Calculated properties

crystal; symmetry; system; method; remark; result
WMoSSe3; Pmn21; sheet, 1 layer; HSE06@PBE; doubtful; electron affinity χ 3.24 eV
Nb1 S8 W3; Cm; 2D sheet, 2L; LDA; -; vacuum work function 6.14 eV